Simulation summary

When a neutral Si vacancy (site 3 of 7) in Si13C in Imm2 (28-atom cell) is calculated with DFT-PBEsol (remark: doubtful), the net spin moment of the cell is 0.138 μB and the largest spin moment on one atom is 0.042 μB. We ran mTASK on In on the Se site in SeO2 in P212121, #19 (on 1 of 8 sublattice sites) and found that its net spin moment of the cell is 1 μB and its largest spin moment on one atom is 0.219 μB. We ran MS1 on Ni on the Si site in Si2CN4 in Aea2, #41 (12.5% Ni doping) and found that its net spin moment of the cell is 4 μB and its largest spin moment on one atom is 1.890 μB. We ran DFT-PBEsol on Bi on the Zr site in cubic MgZrF6 (on 1 of 4 sublattice sites) and found that its net spin moment of the cell is 1 μB and its largest spin moment on one atom is 0.183 μB. We ran DFT (LDA) on Se substituting for S (site 1 of 2) in Mg5MnS6 in C2/m (16.7% Se) and found that its net spin moment of the cell is 5 μB and its largest spin moment on one atom is 4.694 μB. We ran DFT-PBEsol on Ga on the Ti site in TiSnS4 in I-4, #82 (on 1 of 5 sublattice sites) and found that its net spin moment of the cell is 0.972 μB and its largest spin moment on one atom is 0.089 μB. We ran DFT-HSE06 on a neutral Al vacancy (next to 4 P) in In5Al2N2P5 in Imm2, #44 (cell size N_atoms = 28) (remark: doubtful) and found that its net spin moment of the cell is 0.000 μB and its largest spin moment on one atom is 0.000 μB. We ran DFT-PBEsol on a neutral Bi vacancy in cubic K3Bi in Fm-3m (32-atom cell) and found that its net spin moment of the cell is 0.991 μB and its largest spin moment on one atom is 0.030 μB.